Simulation summary

At the LDA on r²SCAN+rVV10 geometries level, a Pca2_1 Hf0.5Zr0.5O2 (111) slab in vacuum (5 cation layers) (c as the polar axis, Hf layers alternating with Zr layers, each surface carrying 1 adsorbed HCl per 45 Å²) (remark: not checked against measurements; includes the effect of the field from its faces' net charge) shows a surface excess energy per unit area relative to the parent crystal and gaseous HCl at 0 K, averaged over both sides of 0.830 J m-2, an energy with respect to the bulk monoclinic (P21/c) phase and isolated HCl at 0 K of 278.6 meV per cation and an E_ads per HCl on the clean slab (negative if exothermic) of -2.152 eV.